{"compound": "amorphous multicomponent oxide with In, Ga and Zn cations in a mole ratio of 3:1:1", "system": "O atom (of a hydroxyl; neighbours Ga at 1.92 Å (which has 6 O), Zn at 2.03 Å (5 O), In at 2.59 Å (6 O); H at 0.984 Å; 0.98 Å from the defect) at interstitial H (charge +1; as a hydroxyl; nearest metals Ga at 2.4 Å, Zn at 2.4 Å, Zn at 2.7 Å, In at 3.0 Å and In at 3.2 Å)", "method": "HSE06 ΔSCF on r2SCAN geometries", "remark": "a learned potential made the glass; without the cell's charged background, about 0.2 eV higher per unit of positive charge", "oxygen 1s core-level binding energy minus its mean value in the film without defects [eV]": 1.45}